pristine W(110), dimethylbis(methylcyclopentadienyl)hafnium adsorbed on a full inhibitor layer of acetic acid (bound by AcOH → C2H3O2* + ½ H2; 7.4 per nm²), 1.48 nm² cell, gas at 10 Pa by transition-state theory on r2SCAN+rVV10 (remark: not checked against measurements; with estimated vibrations) -> log₁₀ of the equilibrium fractional surface coverage of the undissociated molecule at 250 °C, reactions excluded -10.8
a-HfO₂ with an OH site density of 6.7 sites/nm², (cyclopentadienyl)tris(dimethylamido)hafnium adsorbed on a full inhibitor layer of 1-octanethiol (bound by OctSH + OH* → C8H17S* + H2O; 4.2 per nm²), less one molecule per cell,, 1.19 nm² cell, gas at 10 Pa by transition-state theory on ωB97M-V//r2SCAN+rVV10 (remark: not checked against measurements; one patch of a glass that a learned potential made; with estimated vibrations) -> log₁₀ of the equilibrium fractional surface coverage of the undissociated molecule at 250 °C, reactions excluded -5.6